DFT results

* BeGeP$_2$ (space group I-42d): r2SCAN modulus of elasticity in shear 71 GPa, E 169 GPa
* barium scandium oxide Ba$_4$Sc$_6$O$_{13}$ (space group Iba2): HSE06 calculated E$_g$^dir 4.86 eV, calculated SOC-corrected band gap 4.86 eV
* tantalum molybdenum antimonide TaMo$_2$Sb (space group P4/nmm): r2SCAN formation energy per atom -0.1 eV per atom
* GaSiAsO$_6$ (space group P312), (10-12)-oriented surface: r2SCAN specific surface energy 1.2 J/m^2
* BaAc2GeSe2 (space group Pmmn), (102) surface: r²SCAN+rVV10 specific surface energy 0.8 J/m^2
* cobalt aluminum telluride CoAlTe$_3$ (space group R3m): r²SCAN+rVV10 mean atomic volume 26 Å3/atom
* ReCu$_{16}$B$_{15}$S$_{32}$ (space group P-4): r²SCANh mean atomic volume 14 Å3/atom
* Zr$_5$CN$_4$ (space group R-3m): r2SCAN incompressibility 255 GPa